DFT results

At the optB88-vdW//rev-vdW-DF2 level, the reaction chd* → cyclo[CH2CHCHCHCHCH]* + H* on Rh(111) precovered with 1.3 hfac per nm² (1.57 nm² cell, chd: 1,3-cyclohexadiene, hfac: hexafluoroacetylacetonate) (remark: the same calculation in rev-vdW-DF2 missed its lab check on clean surfaces' barriers; any barrier to entering the layer is left out) shows a transition-state energy relative to the gas-phase reactant of -2.27 eV.

According to PBEsol on HSE06 geometries, the Zr_Al-Y_Al associate in wurtzite AlN [P63mc] (charge -1, spin 1, about Cs symmetry, nucleus: Al with 4 N at 1.80 to 1.92 Å, 3.23 Å from the atom with the most spin, mean of 2 alike) (remark: sensitive to the k-mesh) has a ²⁷Al C_Q of -4.38 MHz and a spin density integrated over the atom's Voronoi cell of 0.014 electrons.

At the HSE level, a vacancy on the Si site near the interface of HfO2/SiO2 on Si0.75Ge0.25(001) pseudomorphic to Si (4.5 Å into the Si0.75Ge0.25 from interface 4, the lower (001) face of Si0.75Ge0.25 against SiO2, at a site bonded to 1 Ge + 3 Si) (remark: one site in one model; includes a wider rearrangement of the stack; not converged with the cell's size; this method missed its lab check) shows an ε_vert(0→-1) − E_VBM(Si0.75Ge0.25) of 0.53 eV, an ionic relaxation energy in charge state -1 after a vertical transition from charge state 0 of 0.19 eV, an ε_vert(-1→0) − E_VBM(Si0.75Ge0.25) of 0.16 eV, an ionic relaxation energy in charge state 0 after a vertical transition from charge state -1 of 0.18 eV and a configuration-coordinate difference ΔQ between the 0 and -1 charge states of 2.7 amu^½ Å.

According to GGA-PBEsol, a (110) superlattice of perovskite SrTiO3 and SrSnO3 (1 and 1 cation planes in turn, stress-free, space group P21, pseudocubic axes a ≤ b, single domain at 0 K and fixed strain) (remark: the same calculation in r2SCAN+rVV10 missed its lab check; omits the quantum motion that keeps real SrTiO3 non-polar) has a lowest principal static k-value of 23.8, an intermediate principal static dielectric constant of 27.3 and a max. principal static k-value of 33.9.

According to ωB97X-D3(BJ), the gas-phase ligand exchange MoO2(acac)2 + BH3 → MoH(O)2(acac) + BH2OC(CH3)(CHC(CH3)(O)) (acac: acetylacetonate) has an entropy of reaction at 298 K and 1 bar of 38.4 J/(mol K) and a ZPE contribution to the enthalpy of reaction of 12.8 kJ/mol.

According to transition-state theory on PBEsol with r2SCAN+rVV10's prefactor, a single Pt adatom on Mo(110) under 3% of biaxial tension (remark: not checked against measurements) has a surface-diffusion hop rate per path, lowest-barrier direction, 25 °C of 230 s⁻¹, a surface-diffusion hop rate per path, lowest-barrier direction, 100 °C of 19000 s⁻¹, a surface-diffusion hop rate per path, lowest-barrier direction, 250 °C of 3.1e+06 s⁻¹ and a surface-diffusion hop rate per path, lowest-barrier direction, 400 °C of 5.1e+07 s⁻¹.

According to r2SCAN+rVV10//rev-vdW-DF2, Ru(Me-amd)2(CO)2 adsorbed on Ru(10-15) precovered with 17.7 Si per nm² (1.69 nm² cell, Me-amd: N,N'-dimethylacetamidinate) (remark: the same calculation in rev-vdW-DF2 missed its lab check on clean surfaces; an adsorbed state may be short-lived; the layer is metastable; the clean surface was searched harder than the layer; it binds differently on the clean surface) has a shift in adsorption energy vs. the clean surface (positive if weaker) of 3.48 eV.

According to LAK on r2SCAN geometries, an O atom (bonded to 2 Ga; to 3 Ga without the defect; 2.84 Å from the defect) at an O vacancy (charge 0; the missing O was bonded to 3 Ga; nearest metals Ga at 1.4 Å, Ga at 1.7 Å, Ga at 2.3 Å, Ga at 3.3 Å and Ga at 3.4 Å) in non-crystalline Ga2O3 (remark: such values missed their lab check; a learned potential made the glass; includes a lasting rearrangement of the glass) has a ¹⁷O NMR quadrupolar coupling parameter C_Q of 5.46 MHz.

At the HSE level, the V-on-Si substitutional center near the interface of SiO2 with the polar basal planes of 4H-SiC (1.3 Å into the 4H-SiC from interface 2, the C face, (000-1), of 4H-SiC against SiO2, at a site bonded to 4 C) (remark: one site in one model; one charge is only metastable; includes a wider rearrangement of the stack; not converged with the cell's size) shows a thermodynamic charge-state transition energy (-1/-3) measured from the valence band top of amorphous SiO2 of 5.77 eV, a conduction band minimum of amorphous SiO2 minus the (-1/-3) charge transition level of 1.70 eV, an ε(-2/-3) − E_VBM, 4H-SiC of 3.36 eV, a -2/-3 ionization level below the CBM of 4H-SiC of -0.22 eV, a thermodynamic charge-state transition energy (-2/-3) measured from the valence band top of amorphous SiO2 of 5.72 eV and a conduction band minimum of amorphous SiO2 minus the (-2/-3) charge transition level of 1.75 eV.

According to r²SCAN, an O atom (bonded to 4 In at 2.13 to 2.48 Å) in amorphous indium zinc oxide with an atomic In:Zn ratio of 2:1 (defect-free, quenched sample 8) (remark: such values missed their lab check; a learned potential made the glass) has a ¹⁷O NMR quadrupolar coupling parameter C_Q of 3.60 MHz and an electric-field-gradient (EFG) asymmetry η of 0.46.

According to r2SCAN+rVV10, near-interface V_O, SiO2 on the polar faces of GaN (6.1 Å into the amorphous SiO2 from interface 1, the Ga face, (0001), of GaN against SiO2, total charge 0, reaction: Si-Si + a free H atom → Si• + H-Si, or a bridge of H) (remark: one path at one site in one model; a doubtful saddle; no saddle lies above both ends; not checked against measurements) has an E_TS − E_FS of 1.91 eV.

At the HSE06 on r2SCAN geometries level, an O atom (bonded to 1 In, 1 Ga and 1 Zn; 3.84 Å from the defect) at interstitial H (charge +1; as a hydroxyl; nearest metals Zn at 2.4 Å, Ga at 2.7 Å, Zn at 2.8 Å, Ga at 2.8 Å and Zn at 2.9 Å) in underdense amorphous InGaZnO4 of density 5.53 g/cm³ (remark: such values missed their lab check; a learned potential made the glass) shows a ¹⁷O NMR quadrupolar coupling parameter C_Q of 5.87 MHz.